Calculated properties

PBE run on Ga2HgSn in Cm, on the lattice of HgPb2Sn (remark: doubtful) finished: average electron speed at the Fermi level = 6.368 10⁵ m/s